- UWB4 in Cmmm, +3% biaxial strain in the (001) plane, other dimensions held: HSE06 (remark: doubtful) maximum atom-resolved spin moment 1.746 μ_B, strain energy Es 35.59 meV/atom, mean in-plane stress σ∥ (positive = tensile) 16.78 GPa
- Fe4Co4PtNi in Amm2, at 15 GPa: PBEsol maximum atom-resolved spin moment 2.441 μ_B